Computed values

[r²SCAN] ruthenium aluminide in Pm-3m, isolated [100] nanowire with a diameter of 1.47 nm, made, 38 atoms per unit cell, composition Al19Ru19 (remark: magnetic here, unlike the bulk, perhaps spuriously): average relaxation-induced bond strain with respect to the ideal as-cut geometry = -1.0 %, maximum internuclear distance across the wire = 13.8 Å
[r2SCAN with HSE06 band edges] paratellurite (tellurium dioxide), Cu_{i} (remark: a lower state may be missing): lowest stable charge state = -1 e